{"compound": "WC (tungsten carbide)", "space_group": "P-6m2", "system": "WC prototype, tensile loading in the [2-1-10] direction at fixed hydrostatic pressure P = 4 GPa, other stresses relaxed, stress and strain referenced to equilibrium at P", "method": "r2SCAN meta-GGA", "remark": "not checked against measurements", "ideal strength in tension (first peak of the true stress vs. strain curve) [GPa]": 70.3, "engineering strain at the peak of the tensile stress–strain curve [%]": 25}
{"compound": "InP (indium phosphide)", "space_group": "F-43m", "system": "ordered alloy with Mg substituting for 1 of 8 In atoms, charge-neutral In7MgP8 cell with F-43m symmetry, under [111] uniaxial tensile stress, remaining stresses zero", "method": "DFT (PBEsol)", "remark": "not checked against measurements; earlier instabilities weren't tested", "ideal strength in tension (first peak of the true stress vs. strain curve) [GPa]": 12.0, "engineering strain at the peak of the tensile stress–strain curve [%]": 16.9, "relative change in theoretical tensile strength σth vs. the pure host [%]": -3.9}